Crystal  System  Method  Moment within spheres of topmost atoms (Cu) [μB]
monoclinic Nb₂CuO₆  (011)-oriented surface, outermost layer O, subsurface O, Nb, O, NbO, 2 O, O and Nb  r2SCAN  0.65